HSE06 on r²SCAN geometries predicts that a-InGaZnO4 cooled at a rate of 270 × 10¹² K/s (no defects) (remark: such values missed their lab check; a learned potential made the glass) has a mean size of the quadrupole coupling C_Q of ⁶⁷Zn (highest of 8 quenched samples) of 26.9 MHz, a scatter (1σ) of the mean size of the quadrupole coupling C_Q of ⁶⁷Zn (over 8 quenched samples) of 2.4 MHz, a mean size of the quadrupole coupling C_Q of ⁷¹Ga (mean over 8 quenched samples) of 17.4 MHz, a mean size of the quadrupole coupling C_Q of ⁷¹Ga (lowest of 8 quenched samples) of 15.8 MHz, a mean size of the quadrupole coupling C_Q of ⁷¹Ga (highest of 8 quenched samples) of 19.9 MHz and a scatter (1σ) of the mean size of the quadrupole coupling C_Q of ⁷¹Ga (over 8 quenched samples) of 1.2 MHz.